DFT results

* amorphous SiO2 film surface with an areal OH density of 4.1/nm², reaction O-H* + Hf(OtBu)4 → O-Hf(OtBu)3* + tBuOH (Hf(OtBu)4 = tetrakis(tert-butoxo)hafnium) at a full inhibitor layer of butylphosphonic acid (bound by BuPO3H2 + OH* → PC4H10O3* + H2O; 3.4 per nm²), less one molecule per cell,, supercell area 1.45 nm², p_gas = 10 Pa: transition-state theory on ωB97M-V//r2SCAN+rVV10 (remark: not checked against measurements; from a constrained structure, not a true saddle; one patch of a glass that a learned potential made; the slab has a lower form; with estimated vibrations) log10 of the rate constant of the reaction from the adsorbed state in s⁻¹ (250 °C) -4.3
* amorphous HfO2 with 6.7 OH per nm², reaction Hf(NEtMe)4 → HfC12H32N4(H)* (in which the surface's O-H bond parts, with what it took from the surface in brackets; Hf(NEtMe)4 = tetrakis(ethylmethylamido)hafnium) at a full inhibitor layer of (dimethylamino)trimethylsilane (bound by SiMe3(NMe2) + H* → SiC3H9* + C2H7N; 2.5 per nm²), less one molecule per cell,, 1.19 nm² cell, gas at 10 Pa: transition-state theory on ωB97M-V//r2SCAN+rVV10 (remark: not checked against measurements; crowded by its periodic images; one patch of a glass that a learned potential made; with estimated vibrations) log10 of the rate constant of the reaction from the adsorbed state in s⁻¹ (250 °C) 1.3
* amorphous InGaZnO4 with 6.9 OH per nm², reaction O-[C3H9Si]* + Ru(EtCp)2 → O-Ru(EtCp)* + [C3H9Si]EtCp (Ru(EtCp)2 = bis(ethylcyclopentadienyl)ruthenium) at a full inhibitor layer of (dimethylamino)trimethylsilane (bound by SiMe3(NMe2) + H* → SiC3H9* + C2H7N; 3.4 per nm²), 1.16 nm² cell, gas at 10 Pa: transition-state theory on HSE06-D3(BJ)//r2SCAN+rVV10 (remark: not checked against measurements; crowded by its periodic images; from a constrained structure, not a true saddle; one patch of a glass that a learned potential made; the slab has a lower form; with estimated vibrations) log10 of the rate constant of the reaction from the adsorbed state in s⁻¹ (250 °C) -51.3
* a-Si3N4 with an areal density of 4.3 per nm² for NH2 and 4.3 per nm² for NH, reaction [C5H7O2]* + Ru(EtCp)2 → EtCp* + [C5H7O2]Ru(EtCp) (Ru(EtCp)2 = bis(ethylcyclopentadienyl)ruthenium) at a full inhibitor layer of acetylacetone (enol) (bound by Hacac + NH2* → C5H7O2* + NH3; 3.4 per nm²), less one molecule per cell,, supercell area 1.16 nm², p_gas = 10 Pa: transition-state theory on rev-vdW-DF2//r2SCAN+rVV10 (remark: not checked against measurements; from a constrained structure, not a true saddle; its edge-sharing tetrahedra may be unusually reactive; one patch of a glass that a learned potential made; the slab has a lower form; with estimated vibrations) log10 of the rate constant of the reaction from the adsorbed state in s⁻¹ (250 °C) -48.6
* Mo (110), bare, reaction Ru(EtCp)2 → Ru(EtCp)* + EtCp* (Ru(EtCp)2 = bis(ethylcyclopentadienyl)ruthenium) at a full inhibitor layer of pyridine (bound by pyridine → C5H4N* + ½ H2; 4.6 per nm²), supercell area 1.54 nm², p_gas = 10 Pa: transition-state theory on rev-vdW-DF2//r2SCAN+rVV10 (remark: not checked against measurements; from a constrained structure, not a true saddle; with estimated vibrations) log10 of the rate constant of the reaction from the adsorbed state in s⁻¹ (250 °C) -51.1
* Cu2O(100) with 5.6 bridging OH/nm² (model of native copper oxide), reaction Hf(NMe2)4 → Hf(NMe2)3* + NMe2* (Hf(NMe2)4 = tetrakis(dimethylamido)hafnium) at a full inhibitor layer of butylphosphonic acid (bound by BuPO3H2 + OH* → PC4H10O3* + H2O; 5.6 per nm²), supercell area 1.43 nm², p_gas = 10 Pa: transition-state theory on optB88-vdW//r2SCAN+rVV10 (remark: not checked against measurements; a surface atom is drawn up, over an unknown barrier; an inhibitor lifts off the surface, over an unknown barrier; from a constrained structure, not a true saddle; includes a rearrangement of the surface; its electronic state is in doubt; with estimated vibrations) log10 of the rate constant of the reaction from the adsorbed state in s⁻¹ (250 °C) -48.0
* Ru (0001), bare, reaction MoO2Cl2 → MoO2Cl2* (between the inhibitors) at a full inhibitor layer of (dimethylamino)trimethylsilane (bound by SiMe3(NMe2) → SiC5H14N* + ½ H2; 1.9 per nm²), supercell area 1.57 nm², p_gas = 10 Pa: transition-state theory on optB88-vdW//r2SCAN+rVV10 (remark: not checked against measurements; a lower path may exist; from a constrained structure, not a true saddle; the inhibitors move aside, over an unknown barrier; the top may be a constrained point on the way into the layer; with estimated vibrations) log10 of the rate constant of the reaction from the adsorbed state in s⁻¹ (400 °C) 10.4
* amorphous Al2O3 film surface with an areal OH density of 7.2/nm², reaction O-[C3H9Si]* + Mo(NtBu)2(NMe2)2 → O-Mo(NtBu)2(NMe2)* + [C3H9Si]NMe2 (Mo(NtBu)2(NMe2)2 = bis(tert-butylimido)bis(dimethylamido)molybdenum) at a full inhibitor layer of (dimethylamino)trimethylsilane (bound by SiMe3(NMe2) + H* → SiC3H9* + C2H7N; 2.7 per nm²), less one molecule per cell,, supercell area 1.11 nm², p_gas = 10 Pa: transition-state theory on ωB97M-V//r2SCAN+rVV10 (remark: not checked against measurements; crowded by its periodic images; one patch of a glass that a learned potential made; the slab has a lower form; with estimated vibrations) log10 of the rate constant of the reaction from the adsorbed state in s⁻¹ (250 °C) -4.5
* TiN(100) (clean surface), reaction [C5H7O2]* + MoCp2H2 → H* + [C5H7O2]MoH(C5H5)2* (MoCp2H2 = bis(cyclopentadienyl)dihydridomolybdenum) at a full inhibitor layer of acetylacetone (enol) (bound by Hacac → C5H7O2* + ½ H2; 3.4 per nm²), less one molecule per cell,, supercell area 1.78 nm², p_gas = 10 Pa: transition-state theory on rev-vdW-DF2//r2SCAN+rVV10 (remark: not checked against measurements; from a constrained structure, not a true saddle; the constraint may raise the top; with estimated vibrations) log10 of the rate constant of the reaction from the adsorbed state in s⁻¹ (250 °C) -18.2
* amorphous WO3 slab with a surface OH density of 4.1 per nm², modeling the native oxide on tungsten, reaction HfCpCl3 → Hf(C5H5)Cl2* + Cl* (HfCpCl3 = trichloro(cyclopentadienyl)hafnium), supercell area 1.46 nm², p_gas = 10 Pa: transition-state theory on optB88-vdW//r2SCAN+rVV10 (remark: r2SCAN+rVV10 missed its lab check on sticking probabilities; one patch of a glass that a learned potential made; with estimated vibrations) log10 of the rate constant of the reaction from the adsorbed state in s⁻¹ (250 °C) 0.7
* AlN(0001) fully covered by NH2 and NH3 in a 3:1 ratio, one per top Al site, reaction N-H* + Ru(EtCp)(dmpd) → N-Ru(dmpd)* + EtCpH (Ru(EtCp)(dmpd) = (2,4-dimethylpentadienyl)(ethylcyclopentadienyl)ruthenium), supercell area 1.00 nm², p_gas = 10 Pa: transition-state theory on optB88-vdW//r2SCAN+rVV10 (remark: r2SCAN+rVV10 missed its lab check on sticking probabilities; crowded by its periodic images; the polar slab has an unscreened field; with estimated vibrations) log10 of the rate constant of the reaction from the adsorbed state in s⁻¹ (250 °C) -17.5
* wurtzite-type CoO(0001) surface with a bridging OH coverage of 5.7 nm⁻² (model of the native oxide of Co), reaction Ru(tmm)(CO)3 → Ru(tmm)(CO)2* + CO (Ru(tmm)(CO)3 = tricarbonyl(trimethylenemethane)ruthenium) at a full inhibitor layer of acetylacetone (enol) (bound by Hacac + OH* → C5H7O2* + H2O; 2.8 per nm²), less one molecule per cell,, supercell area 1.40 nm², p_gas = 10 Pa: transition-state theory on rev-vdW-DF2//r2SCAN+rVV10 (remark: not checked against measurements; from a constrained structure, not a true saddle; this method nearly closes the oxide's gap; with estimated vibrations) log10 of the rate constant of the reaction from the adsorbed state in s⁻¹ (250 °C) -3.2
* Pt (111), bare, reaction Hf(NMe2)4 → Hf(NMe2)3* + NMe2* (Hf(NMe2)4 = tetrakis(dimethylamido)hafnium) at a full inhibitor layer of butanethiol (bound by BuSH → C4H9S* + ½ H2; 5.4 per nm²), supercell area 1.67 nm², p_gas = 10 Pa: transition-state theory on optB88-vdW//r2SCAN+rVV10 (remark: not checked against measurements; a surface atom is drawn up, over an unknown barrier; from a constrained structure, not a true saddle; with estimated vibrations) log10 of the rate constant of the reaction from the adsorbed state in s⁻¹ (250 °C) -25.0
* W (110), bare, reaction Hf(NMe2)4 → Hf(NMe2)3* + NMe2* (Hf(NMe2)4 = tetrakis(dimethylamido)hafnium) at a full inhibitor layer of butanethiol (bound by BuSH → C4H9* + S* + ½ H2; 2.7 per nm²), supercell area 1.48 nm², p_gas = 10 Pa: transition-state theory on rev-vdW-DF2//r2SCAN+rVV10 (remark: not checked against measurements; the inhibitors move aside, over an unknown barrier; with estimated vibrations) log10 of the rate constant of the reaction from the adsorbed state in s⁻¹ (250 °C) -7.0
* amorphous Ta2O5 film surface with an areal OH density of 4.7/nm², reaction [C6H5N]H* + Ru(EtCp)2 → [C6H5N]Ru(EtCp)* + EtCpH (Ru(EtCp)2 = bis(ethylcyclopentadienyl)ruthenium) at a full inhibitor layer of aniline (bound by aniline + OH* → C6H6N* + H2O; 3.9 per nm²), less one molecule per cell,, supercell area 1.27 nm², p_gas = 10 Pa: transition-state theory on rev-vdW-DF2//r2SCAN+rVV10 (remark: not checked against measurements; crowded by its periodic images; one patch of a glass that a learned potential made; the slab has a lower form; with estimated vibrations) log10 of the rate constant of the reaction from the adsorbed state in s⁻¹ (250 °C) -14.1
* amorphous TiO2 film surface with an areal OH density of 4.1/nm², reaction MoCl5 → MoCl4* + Cl* at a full inhibitor layer of 3-hexyne (bound by hexyne + H* → C6H11*; 2.7 per nm²), less one molecule per cell,, supercell area 1.46 nm², p_gas = 10 Pa: transition-state theory on HSE06-D3(BJ)//r2SCAN+rVV10 (remark: not checked against measurements; an unconfirmed saddle; one patch of a glass that a learned potential made; with estimated vibrations) log10 of the rate constant of the reaction from the adsorbed state in s⁻¹ (400 °C) 10.0